DFT results

- KF (Fm-3m), at 5 GPa: DFT-PBEsol calculated minimum vertical band gap 6.772 eV; vs lab value: KF (rock-salt, Fm-3m) at ambient pressure: band gap 11.0 eV (approximate)
- Mn2Fe5NiB4 (Pm, No. 6): DFT (LDA) average distance from the Ni site to its 15 nearest neighbors 2.430 Å
- TiYAl2O6 (I-42m, No. 121): DFT-PBEsol ρ_calc 5.008 g/cm3, mean nearest-neighbour distance 1.932 Å, length of lattice vector a 5.094 Å, unit-cell parameter c 7.328 Å, average distance from the Ti site to its 12 nearest neighbors 2.573 Å
- Mo4S3Se3Te2 (Pm, No. 6): PBE+D3(BJ) hole effective mass mh* harmonically averaged over directions 1.040 m₀